DFT (LDA) gives wurtzite AlN with Zn on 8.33% of the cation sites and O on 8.33% of the anion sites (stress-free, one quasi-random Al44Zn4N44O4 cell) an ε$_{11}$^S (static, ⊥ c) of 8.22 and a c-axis static dielectric constant, strain-clamped of 9.65.

DFT-r2SCAN predicts that wurtzite GaN containing 8.33 at.% neodymium relative to total cations (unstressed, disorder represented by a single Ga$_{44}$Nd$_{4}$N$_{48}$ quasirandom cell) (remark: not checked against measurements) has an ε$_{11}$^S (static, ⊥ c) of 10.65 and a c-axis static dielectric constant, strain-clamped of 12.02.

r²SCAN+rVV10 predicts that wurtzite Al0.75Sc0.25N with Ca on 8.33% of the cation sites and Hf on 8.33% of the cation sites (stress-free, one quasi-random Al28Sc12Hf4Ca4N48 cell) has an ε$_{11}$^S (static, ⊥ c) of 9.85 and a c-axis static dielectric constant, strain-clamped of 14.21.

DFT-r2SCAN gives wurtzite Al0.75Sc0.25N with Y on 8.33% of the cation sites ((0001) film at -3% biaxial strain, one quasi-random Al32Sc12Y4N48 cell) (remark: not checked against measurements) an ε$_{11}$^S (static, ⊥ c) of 9.51 and a c-axis static dielectric constant, strain-clamped of 11.75.